[DFT (r2SCAN)] Ba3IrO7 [P4/mbm]: net moment = 0.09 μB/atom
[r2SCAN+U] tungsten dioxide (WO2) [P4_2/mnm]: net moment = 0.67 μB/atom
[r2SCAN+rVV10] KPuBr4 [C2/m]: net moment = 0.83 μB/atom
[r2SCAN+U] BaTi8O16 [P-1]: net moment = 0.00 μB/atom
[DFT (r2SCAN)] Ag2CrO2(PO4) [C2/m]: net moment = 0.00 μB/atom
[r2SCAN+U+rVV10] Ti3BrCl7 [P1]: net moment = 0.00 μB/atom
[DFT (r2SCAN)] L12 MnZn3 [Pm-3m]: net moment = 0.00 μB/atom
[r2SCAN+U] Mg4W2O9 [C2/c]: net moment = 0.13 μB/atom
[r2SCAN+U] BaNi4O8 [R-3m]: net moment = 0.00 μB/atom
[r2SCAN+rVV10] manganese disulfide (MnS2) [R-3m]: net moment = 0.00 μB/atom
[DFT (r2SCAN)] Ni5O6 [C2/m]: net moment = 0.00 μB/atom
[r2SCAN+rVV10] WMo2O8 [P-3m1]: net moment = 0.00 μB/atom
[DFT (r2SCAN)] TaV2O6 [P4_2/mnm]: net moment = 0.33 μB/atom
[r2SCAN+rVV10] CrNbS5 [P2_1/m]: net moment = 0.38 μB/atom
[r2SCAN+U] Mn2In2O7 [Fd-3m]: net moment = 0.55 μB/atom
[DFT (r2SCAN)] CuMg4O5 [C2/m]: net moment = 0.00 μB/atom